DFT results

B3LYP-D4/C-PCM gives the second transition state in the aqueous oxidation of the Ga-As bond of GaCl2(H2O)-AsH2 (a cluster model of GaAs) by Br2 (3 further explicit waters, etchant at 1 mol/L, multistep oxidation; at this point: As-O forms, As-Br breaks and H transfer) a Ga-As distance (bond to the leaving group) of 2.499 Å and a magnitude of the imaginary frequency of 198 cm-1. transition-state theory on optB88-vdW//r2SCAN+rVV10 gives the reaction O-H* + MoOCl4 → O-MoOCl3* + HCl on hydroxylated monoclinic ZrO2(-111), with 4.5 bridging OH per nm² (1.33 nm² cell, gas at 10 Pa) (remark: r2SCAN+rVV10 missed its lab check on sticking probabilities; a lower path may exist; includes a rearrangement of the surface; the adsorbed product is no minimum) a log10 of the net rate per site in s⁻¹, ignoring competing reactions (150 °C) of 4.2, a log10 of the net rate per site in s⁻¹, ignoring competing reactions (250 °C) of 4.2, a log10 of the net rate per site in s⁻¹, ignoring competing reactions (350 °C) of 4.1 and a log10 of the net rate per site in s⁻¹, ignoring competing reactions (450 °C) of 4.1. r2SCAN + a Boltzmann size-effect model predicts that Cu₄InMg [F-43m, cubic] (J ⟂ [110] within the (001) surface plane, single crystal, Fuchs-Sondheimer-type diffuse surfaces with p = 0) (remark: not checked against measurements; its bulk resistivity comes from a calculation that missed its lab check) has a thin-film resistivity at 295 K (5 nm thick) of 14.9 μΩ cm, a thin-film resistivity at 295 K (10 nm thick) of 12.3 μΩ cm and a thin-film resistivity at 295 K (20 nm thick) of 10.7 μΩ cm. r2SCAN gives RuSi [Pm-3m, cubic] (under [100] uniaxial tensile stress) (remark: not checked against measurements; approximate; only a few wavevectors were tested) a true stress at the first instability (by a soft phonon) of 28.1 GPa and an engineering tensile strain at the first instability of 8.4 %.